{"formula": "AlB₅N₆", "sg": "P6̄m2, #187", "xc": "LDA", "remark": "doubtful: it includes the strain energy of another functional's geometry", "heat of formation [eV/atom]": -1.1}
{"formula": "Ta₂VMoP₄", "sg": "Pm, #6", "xc": "GGA-PBEsol", "remark": "doubtful: it includes the strain energy of another functional's geometry", "heat of formation [eV/atom]": -0.8}
{"formula": "Ga₃As₂P", "sg": "P3m1, #156", "xc": "PET-MAD-S 1.6+D3(BJ) (machine-learned potential)", "heat of formation [eV/atom]": -0.5}
{"formula": "Hg2Cd3S4Se", "sg": "R3m", "xc": "GGA-PBEsol", "heat of formation [eV/atom]": -0.4}
{"formula": "ordered Ga₁.₅Al₀.₅O₃", "sg": "R3, #146", "xc": "LDA", "heat of formation [eV/atom]": -2.4}
{"formula": "CoCu", "sg": "Fd-3m", "xc": "GGA-PBE", "remark": "doubtful: it includes the strain energy of another functional's geometry", "heat of formation [eV/atom]": 0.1}
{"formula": "Hg₂MgSe₂Te", "sg": "Immm, #71", "xc": "GGA-PBE", "remark": "doubtful: it includes the strain energy of another functional's geometry", "heat of formation [eV/atom]": -0.3}
{"formula": "CaMgAsCl", "sg": "Pmm2", "xc": "MS2", "heat of formation [eV/atom]": -1.3}
{"formula": "Li₂MnCl₄", "sg": "Fmmm, #69", "xc": "LDA", "remark": "doubtful: it includes the strain energy of another functional's geometry", "heat of formation [eV/atom]": -1.6}
{"formula": "Pb₃BiSb₅Te₁₂", "case": "atomically thin sheet", "xc": "PET-OMat-S (machine-learned potential)", "heat of formation [eV/atom]": -0.2}
{"formula": "Sr₂AgTlO₄", "sg": "P4/mmm, #123", "xc": "GGA-PBEsol", "remark": "doubtful: it includes the strain energy of another functional's geometry", "heat of formation [eV/atom]": -1.5}
{"formula": "Nb4CN3", "sg": "P3m1", "case": "P3m1 order with 25% unlike pairs", "xc": "PET-OMat-S (machine-learned potential)", "heat of formation [eV/atom]": -0.8}
{"formula": "SrAl₂TiO₆", "sg": "P4/mmm, #123", "xc": "r²SCAN", "heat of formation [eV/atom]": -2.9}
{"formula": "Al4P3N", "sg": "P-43m", "xc": "LDA", "heat of formation [eV/atom]": -0.7}
{"formula": "ZnIn2Se4", "sg": "Aem2", "xc": "SevenNet-0+D3(BJ) (machine-learned potential)", "heat of formation [eV/atom]": -0.6}
{"formula": "Y₃Mn₃Ga", "sg": "Cmcm, #63", "xc": "GGA-PBE", "heat of formation [eV/atom]": 0.0}